AlFeO6Sr2 in P4/mmm, #123, T = 300 K by r²SCAN+U -> 50% thermal conductivity accumulation frequency 98 cm^-1, 90% thermal conductivity accumulation frequency 347 cm^-1
Al2MnS3Se in P1, #1, T = 300 K by r²SCAN -> 50% thermal conductivity accumulation frequency 46 cm^-1, 90% thermal conductivity accumulation frequency 90 cm^-1
Br6HfV in P-31m, #162, T = 300 K by r²SCAN+U+rVV10 -> 50% thermal conductivity accumulation frequency 35 cm^-1, 90% thermal conductivity accumulation frequency 73 cm^-1
O5Sb2Sr2 in Pnma, #62, T = 300 K by r²SCAN -> 50% thermal conductivity accumulation frequency 40 cm^-1, 90% thermal conductivity accumulation frequency 118 cm^-1
dysprosium vanadate in I4_1/a, #88, T = 600 K by r²SCAN -> 50% thermal conductivity accumulation frequency 65 cm^-1, 90% thermal conductivity accumulation frequency 292 cm^-1
defect chalcopyrite cadmium aluminum selenide in I-4, #82, T = 600 K by r²SCAN+rVV10 -> 50% thermal conductivity accumulation frequency 31 cm^-1, 90% thermal conductivity accumulation frequency 75 cm^-1
Ba4FeO8Ta in Cmmm, #65, T = 600 K by r²SCAN+U -> 50% thermal conductivity accumulation frequency 52 cm^-1, 90% thermal conductivity accumulation frequency 242 cm^-1
Ag2S3SeY2 in Cm, #8, T = 300 K by r²SCAN -> 50% thermal conductivity accumulation frequency 34 cm^-1, 90% thermal conductivity accumulation frequency 122 cm^-1
CuMnTe3Y in Cmcm, #63, T = 300 K by r²SCAN+rVV10 -> 50% thermal conductivity accumulation frequency 27 cm^-1, 90% thermal conductivity accumulation frequency 83 cm^-1
CsNpO8P2 in P-3, #147, T = 300 K by r²SCAN -> 50% thermal conductivity accumulation frequency 38 cm^-1, 90% thermal conductivity accumulation frequency 309 cm^-1
AgCu2Se4V in P-42m, #111, T = 300 K by r²SCAN -> 50% thermal conductivity accumulation frequency 25 cm^-1, 90% thermal conductivity accumulation frequency 58 cm^-1
Nb2O6Pd in C2/c, #15, T = 600 K by r²SCAN -> 50% thermal conductivity accumulation frequency 65 cm^-1, 90% thermal conductivity accumulation frequency 269 cm^-1
double perovskite IrLuO6Sr2, T = 300 K by r²SCAN -> 50% thermal conductivity accumulation frequency 57 cm^-1, 90% thermal conductivity accumulation frequency 157 cm^-1
Ba3HfMn2O9 in P6_3/mmc, #194, T = 600 K by r²SCAN+U -> 50% thermal conductivity accumulation frequency 58 cm^-1, 90% thermal conductivity accumulation frequency 248 cm^-1
infinite-layer FeO2Sr, T = 300 K by r²SCAN+U -> 50% thermal conductivity accumulation frequency 104 cm^-1, 90% thermal conductivity accumulation frequency 292 cm^-1
Ge2O9Sr3Ti in P-3m1, #164, T = 300 K by r²SCAN -> 50% thermal conductivity accumulation frequency 105 cm^-1, 90% thermal conductivity accumulation frequency 315 cm^-1